Computed values

Crystal & Symmetry & System & Functional & Remark & Result \\
\hline
Ca3Lu4O9 & R3 & electrons & r2SCAN with spin–orbit coupling & - & Seebeck coefficient (1e+18 cm⁻³ doping, 600 K) -477 μV/K; Seebeck coefficient (1e+19 cm⁻³ doping, 600 K) -282 μV/K; Seebeck coefficient (1e+20 cm⁻³ doping, 600 K) -113 μV/K \\
NaLa$_2$(CO$_3$)$_3$F & P$\bar{6}$m2, #187 & hole transport & r2SCAN with spin–orbit coupling & - & Seebeck coefficient (1e+18 cm⁻³ doping, 600 K) 671 μV/K; Seebeck coefficient (1e+19 cm⁻³ doping, 600 K) 473 μV/K; Seebeck coefficient (1e+20 cm⁻³ doping, 600 K) 275 μV/K; Seebeck coefficient (1e+21 cm⁻³ doping, 600 K) 86 μV/K \\
C$_8$H$_4$K$_2$O$_4$ & P2$_1$/c, #14 & hole transport & r2SCAN with spin–orbit coupling & The holes are so heavy that they may hop rather than move in bands, which the calculation assumes & Seebeck coefficient (1e+18 cm⁻³ doping, 600 K) 794 μV/K; Seebeck coefficient (1e+19 cm⁻³ doping, 600 K) 596 μV/K; Seebeck coefficient (1e+20 cm⁻³ doping, 600 K) 398 μV/K; Seebeck coefficient (1e+21 cm⁻³ doping, 600 K) 200 μV/K \\
CaAg4F6 & P1 & holes & r2SCAN with spin–orbit coupling & The undoped crystal's own electrons and holes change the coefficient by 10 μV/K or more up to 10¹⁸ per cm³ at 600 K and up to 10¹⁹ at 900 K, and the second set's often at heavier doping and lower temperature too. Those values, of which some even have their sign reversed, hang on the gap, and on giving electrons and holes the same relaxation time. r2SCAN usually makes a gap too narrow. HSE06 gives these bands a gap of 2.35 eV; The holes are so heavy that they may hop rather than move in bands, which the calculation assumes & Seebeck coefficient (1e+18 cm⁻³ doping, 600 K) 811 μV/K; Seebeck coefficient (1e+19 cm⁻³ doping, 600 K) 625 μV/K; Seebeck coefficient (1e+20 cm⁻³ doping, 600 K) 427 μV/K; Seebeck coefficient (1e+21 cm⁻³ doping, 600 K) 226 μV/K \\
MgPSeS2 & C2/m & electrons & HSE06 with spin–orbit coupling & - & Seebeck coefficient (1e+18 cm⁻³ doping, 600 K) -634 μV/K; Seebeck coefficient (1e+19 cm⁻³ doping, 600 K) -436 μV/K; Seebeck coefficient (1e+20 cm⁻³ doping, 600 K) -244 μV/K; Seebeck coefficient (1e+21 cm⁻³ doping, 600 K) -89 μV/K \\
ordered Sn$_{0.5}$Ge$_{0.5}$S & Pmc2$_1$, #26 & n-type conduction & r2SCAN with spin–orbit coupling & The undoped crystal's own electrons and holes change the coefficient by 10 μV/K or more up to 10¹⁸ per cm³ at 900 K, and the second set's often at heavier doping and lower temperature too. Those values hang on the gap, and on giving electrons and holes the same relaxation time. r2SCAN usually makes a gap too narrow. HSE06 gives these bands a gap of 1.28 eV & Seebeck coefficient (1e+18 cm⁻³ doping, 600 K) -575 μV/K; Seebeck coefficient (1e+19 cm⁻³ doping, 600 K) -379 μV/K; Seebeck coefficient (1e+20 cm⁻³ doping, 600 K) -196 μV/K; Seebeck coefficient (1e+21 cm⁻³ doping, 600 K) -84 μV/K \\
full-Heusler YPd$_2$Sb & - & hole transport & HSE06 with spin–orbit coupling & - & Seebeck coefficient (1e+18 cm⁻³ doping, 600 K) -13 μV/K; Seebeck coefficient (1e+19 cm⁻³ doping, 600 K) -13 μV/K; Seebeck coefficient (1e+20 cm⁻³ doping, 600 K) -13 μV/K; Seebeck coefficient (1e+21 cm⁻³ doping, 600 K) -5 μV/K \\
3R-GaSe & - & hole transport & r2SCAN with spin–orbit coupling & - & Seebeck coefficient (1e+18 cm⁻³ doping, 600 K) 525 μV/K; Seebeck coefficient (1e+19 cm⁻³ doping, 600 K) 328 μV/K; Seebeck coefficient (1e+20 cm⁻³ doping, 600 K) 149 μV/K; Seebeck coefficient (1e+21 cm⁻³ doping, 600 K) 41 μV/K \\